## gaseous SiF3(NiPr2), name: (diisopropylamino)trifluorosilane
binary-encounter-Bethe (BEB) theory on Hartree-Fock orbitals with an ωB97M-V threshold results
remark: not checked against measurements
total electron-impact ionization cross section at 10 eV: 0.133 Å²
total electron-impact ionization cross section at 12 eV: 0.407 Å²
total electron-impact ionization cross section at 15 eV: 1.29 Å²
total electron-impact ionization cross section at 20 eV: 4.99 Å²
total electron-impact ionization cross section at 30 eV: 12.1 Å²
total electron-impact ionization cross section at 50 eV: 19.0 Å²

## gaseous SeI, name: selenium monoiodide
binary-encounter-Bethe (BEB) theory on Hartree-Fock orbitals with an ωB97M-V threshold results
remark: not checked against measurements
total electron-impact ionization cross section at 10 eV: 0.232 Å²
total electron-impact ionization cross section at 12 eV: 1.01 Å²
total electron-impact ionization cross section at 15 eV: 2.85 Å²
total electron-impact ionization cross section at 20 eV: 5.29 Å²
total electron-impact ionization cross section at 30 eV: 7.91 Å²
total electron-impact ionization cross section at 50 eV: 9.36 Å²

## gaseous c-Si5H10, name: cyclopentasilane
binary-encounter-Bethe (BEB) theory on Hartree-Fock orbitals with an ωB97M-V threshold results
remark: not checked against measurements
total electron-impact ionization cross section at 10 eV: 0.142 Å²
total electron-impact ionization cross section at 12 eV: 1.23 Å²
total electron-impact ionization cross section at 15 eV: 4.26 Å²
total electron-impact ionization cross section at 20 eV: 9.49 Å²
total electron-impact ionization cross section at 30 eV: 16.3 Å²
total electron-impact ionization cross section at 50 eV: 20.1 Å²

## gaseous nPr, name: propyl radical
binary-encounter-Bethe (BEB) theory on Hartree-Fock orbitals with an ωB97M-V threshold results
remark: not checked against measurements
total electron-impact ionization cross section at 10 eV: 0.187 Å²
total electron-impact ionization cross section at 12 eV: 0.391 Å²
total electron-impact ionization cross section at 15 eV: 0.964 Å²
total electron-impact ionization cross section at 20 eV: 2.72 Å²
total electron-impact ionization cross section at 30 eV: 5.46 Å²
total electron-impact ionization cross section at 50 eV: 7.78 Å²

## gaseous Bi(vinyl)3, name: trivinylbismuth
binary-encounter-Bethe (BEB) theory on Hartree-Fock orbitals with an ωB97M-V threshold results
remark: not checked against measurements
total electron-impact ionization cross section at 10 eV: 0.399 Å²
total electron-impact ionization cross section at 12 eV: 1.92 Å²
total electron-impact ionization cross section at 15 eV: 4.46 Å²
total electron-impact ionization cross section at 20 eV: 8.66 Å²
total electron-impact ionization cross section at 30 eV: 14.6 Å²
total electron-impact ionization cross section at 50 eV: 19.0 Å²

## gaseous InCl2(PH3), name: dichloro(phosphine)indium
binary-encounter-Bethe (BEB) theory on Hartree-Fock orbitals with an ωB97M-V threshold results
remark: not checked against measurements
total electron-impact ionization cross section at 10 eV: 0.273 Å²
total electron-impact ionization cross section at 12 eV: 0.697 Å²
total electron-impact ionization cross section at 15 eV: 2.75 Å²
total electron-impact ionization cross section at 20 eV: 6.35 Å²
total electron-impact ionization cross section at 30 eV: 10.8 Å²
total electron-impact ionization cross section at 50 eV: 14.3 Å²

## gaseous InCl(AsH3), name: (arsine)chloroindium
binary-encounter-Bethe (BEB) theory on Hartree-Fock orbitals with an ωB97M-V threshold results
remark: not checked against measurements
total electron-impact ionization cross section at 10 eV: 0.247 Å²
total electron-impact ionization cross section at 12 eV: 1.04 Å²
total electron-impact ionization cross section at 15 eV: 3.03 Å²
total electron-impact ionization cross section at 20 eV: 6.28 Å²
total electron-impact ionization cross section at 30 eV: 9.95 Å²
total electron-impact ionization cross section at 50 eV: 12.5 Å²

## gaseous TiI4, name: titanium tetraiodide
binary-encounter-Bethe (BEB) theory on Hartree-Fock orbitals with an ωB97M-V threshold results
remark: not checked against measurements; Hartree-Fock's electronic state may differ from DFT's
total electron-impact ionization cross section at 10 eV: 0.488 Å²
total electron-impact ionization cross section at 12 eV: 2.23 Å²
total electron-impact ionization cross section at 15 eV: 6.96 Å²
total electron-impact ionization cross section at 20 eV: 13.1 Å²
total electron-impact ionization cross section at 30 eV: 19.7 Å²
total electron-impact ionization cross section at 50 eV: 23.3 Å²

## gaseous SiF2(OtBu), name: (tert-butoxo)difluorosilicon
binary-encounter-Bethe (BEB) theory on Hartree-Fock orbitals with an ωB97M-V threshold results
remark: not checked against measurements
total electron-impact ionization cross section at 10 eV: 0.0991 Å²
total electron-impact ionization cross section at 12 eV: 0.273 Å²
total electron-impact ionization cross section at 15 eV: 0.885 Å²
total electron-impact ionization cross section at 20 eV: 3.47 Å²
total electron-impact ionization cross section at 30 eV: 8.47 Å²
total electron-impact ionization cross section at 50 eV: 13.3 Å²

## gaseous i-Si4H10, name: isotetrasilane
binary-encounter-Bethe (BEB) theory on Hartree-Fock orbitals with an ωB97M-V threshold results
remark: not checked against measurements
total electron-impact ionization cross section at 10 eV: 0.0644 Å²
total electron-impact ionization cross section at 12 eV: 0.906 Å²
total electron-impact ionization cross section at 15 eV: 3.27 Å²
total electron-impact ionization cross section at 20 eV: 7.74 Å²
total electron-impact ionization cross section at 30 eV: 13.6 Å²
total electron-impact ionization cross section at 50 eV: 17.0 Å²

## gaseous GaMe2(OtBu), name: (tert-butoxo)dimethylgallium
binary-encounter-Bethe (BEB) theory on Hartree-Fock orbitals with an ωB97M-V threshold results
remark: not checked against measurements
total electron-impact ionization cross section at 10 eV: 0.0871 Å²
total electron-impact ionization cross section at 12 eV: 0.486 Å²
total electron-impact ionization cross section at 15 eV: 1.85 Å²
total electron-impact ionization cross section at 20 eV: 6.41 Å²
total electron-impact ionization cross section at 30 eV: 13.2 Å²
total electron-impact ionization cross section at 50 eV: 19.1 Å²

## gaseous SiHClI, name: chloroiodosilyl radical
binary-encounter-Bethe (BEB) theory on Hartree-Fock orbitals with an ωB97M-V threshold results
remark: not checked against measurements
total electron-impact ionization cross section at 10 eV: 0.230 Å²
total electron-impact ionization cross section at 12 eV: 0.946 Å²
total electron-impact ionization cross section at 15 eV: 2.73 Å²
total electron-impact ionization cross section at 20 eV: 5.76 Å²
total electron-impact ionization cross section at 30 eV: 9.35 Å²
total electron-impact ionization cross section at 50 eV: 11.6 Å²

## gaseous MoCl5(NHMe2), name: pentachloro(dimethylamine)molybdenum
binary-encounter-Bethe (BEB) theory on Hartree-Fock orbitals with an ωB97M-V threshold results
remark: not checked against measurements; its ionization threshold is unsure; Hartree-Fock's electronic state may differ from DFT's
total electron-impact ionization cross section at 10 eV: 0.100 Å²
total electron-impact ionization cross section at 12 eV: 0.321 Å²
total electron-impact ionization cross section at 15 eV: 2.68 Å²
total electron-impact ionization cross section at 20 eV: 8.77 Å²
total electron-impact ionization cross section at 30 eV: 17.5 Å²
total electron-impact ionization cross section at 50 eV: 24.8 Å²

## gaseous BH(NH2)2, name: diaminoborane
binary-encounter-Bethe (BEB) theory on Hartree-Fock orbitals with an ωB97M-V threshold results
remark: not checked against measurements
total electron-impact ionization cross section at 10 eV: 0.0690 Å²
total electron-impact ionization cross section at 12 eV: 0.330 Å²
total electron-impact ionization cross section at 15 eV: 1.01 Å²
total electron-impact ionization cross section at 20 eV: 2.40 Å²
total electron-impact ionization cross section at 30 eV: 4.72 Å²
total electron-impact ionization cross section at 50 eV: 6.74 Å²

## gaseous ZrHCl2, name: dichlorohydridozirconium
binary-encounter-Bethe (BEB) theory on Hartree-Fock orbitals with an ωB97M-V threshold results
remark: not checked against measurements; Hartree-Fock's electronic state may differ from DFT's
total electron-impact ionization cross section at 10 eV: 0.234 Å²
total electron-impact ionization cross section at 12 eV: 0.477 Å²
total electron-impact ionization cross section at 15 eV: 1.85 Å²
total electron-impact ionization cross section at 20 eV: 4.75 Å²
total electron-impact ionization cross section at 30 eV: 8.14 Å²
total electron-impact ionization cross section at 50 eV: 10.6 Å²

## gaseous RhI3, name: rhodium triiodide
binary-encounter-Bethe (BEB) theory on Hartree-Fock orbitals with an ωB97M-V threshold results
remark: not checked against measurements; Hartree-Fock's electronic state may differ from DFT's; a ground state's spin is unsure
total electron-impact ionization cross section at 10 eV: 0.358 Å²
total electron-impact ionization cross section at 12 eV: 2.24 Å²
total electron-impact ionization cross section at 15 eV: 5.75 Å²
total electron-impact ionization cross section at 20 eV: 10.7 Å²
total electron-impact ionization cross section at 30 eV: 16.2 Å²
total electron-impact ionization cross section at 50 eV: 19.7 Å²